When monoclinic Ge2BiSbS5 (No. 8) is calculated with LDA (remark: doubtful: the cell and its end members may not have kept one structure), the formation energy referenced to the Cm phases of Ge2Sb2S5 and Ge2Bi2S5 is 1.405 meV atom⁻¹.